| crystal | space group | method | total magnetic moment per atom [μ_B/atom] |
|---|---|---|---|
| (NH4)3RbSn4Cl12 | P1, no. 1 | r2SCAN+rVV10 | 0.0 |
| Ag4InNbS6 | P3, no. 143 | r2SCAN meta-GGA | 0.0 |